DFT results

According to DFT-HSE06, a Ga-site vacancy next to a substitutional Sn impurity at the Ga site in gallium mononitride (charge +1, spin 3/2, about Cs symmetry, nucleus: Ga with 4 N at 1.92 to 1.95 Å, 3.91 Å from the atom with the most spin, mean of 2 alike) (remark: the ground state is unsure; the isotropic part lacks core polarization) has a ⁶⁹Ga isotropic hyperfine coupling of -35.8 MHz and a ⁶⁹Ga anisotropic hyperfine parameter b (A∥ = a + 2b) of -0.38 MHz. At the DFT-HSE06 level, a substitutional Si impurity at the Ga site next to a substitutional Fe impurity at the Ga site in β-gallium sesquioxide (charge +1, spin 5/2, on the Ga site with 4 O at a mean 1.84 Å and the Ga site with 6 O at a mean 2.00 Å, about Cs symmetry, nucleus: Ga with 4 O at 1.83 to 1.86 Å, 3.28 Å from the atom with the most spin, mean of 2 alike) (remark: the isotropic part lacks core polarization) shows a ⁶⁹Ga isotropic hyperfine coupling of 4.52 MHz and a ⁶⁹Ga anisotropic hyperfine parameter b (A∥ = a + 2b) of 0.74 MHz.